Simulation summary

Boltzmann transport with scattering in proportion to the density of states (r2SCAN's bands fitted to HSE06's, with spin-orbit coupling) run on As2S3 (#173), temperature: 600, bands: hse06, doping: 21 finished: S (n-type, 10²¹ cm⁻³, 600 K, 1/τ ∝ DOS) = -133 μV/K